We ran rev-vdW-DF2//r²SCAN+rVV10 on the reaction Ni* + 2 Cl* + CH4(g) → Ni vacancy + NiCl(CH3)(g) + HCl(g) at a top Ni atom (originally bonded to 5 Cl) on (10-14) NiCl2 surface (1.44 nm² cell) (remark: r2SCAN+rVV10 missed its lab check on which materials etch; its electronic state is in doubt) and found that its net reaction energy per atom removed is 4.59 eV. We ran r²SCAN+rVV10 on a T-phase (P42/nmc) ZrO2 (110) film with 6 layers of metal ions and vacuum on both sides (indexed on a 3.6 × 3.6 × 5.2 Å cell, with 1 × (O replaced by 2 F) on each face per 26 Å² cell) (remark: not checked against measurements; it may have no barrier to the lower form; only metastable) and found that its effective coordination number (ECoN) of cation layer 1 from the higher-vacuum-level surface is 6.1, its effective coordination number (ECoN) of cation layer 2 from the higher-vacuum-level surface is 6.8, its effective coordination number (ECoN) of cation layer 3 from the higher-vacuum-level surface is 6.6, its effective coordination number (ECoN) of cation layer 4 from the higher-vacuum-level surface is 6.6, its effective coordination number (ECoN) of cation layer 5 from the higher-vacuum-level surface is 6.9 and its effective coordination number (ECoN) of cation layer 6 from the higher-vacuum-level surface is 6.1. When a vacancy of Ga next to interstitial H in InGaZnO4 [P2/m] (with its cations ordered, net spin 1 μB at charge +1 and 0 μB at charge 0) is calculated with DD-r²SCAN (remark: one charge is never the lowest (negative U); the carrier changes its orbital on the way; such barriers missed their lab check, and real ones can be far lower), the Eb,n (classical, CC diagram, q = +1 before capture) is 0.04 eV, the Marcus activation energy for electron capture by the defect in charge state +1 is 0.06 eV and the Marcus barrier for hole capture in charge state 0 is 0.04 eV. We ran PBEsol on Pb grown pseudomorphically on Mg(0001) (remark: the same calculation in r2SCAN+rVV10 missed its lab check on wetting; the program warned about an electronic state) and found that its Eb per atom at 1 ML vs. free atoms (positive = bound) is 3.41 eV.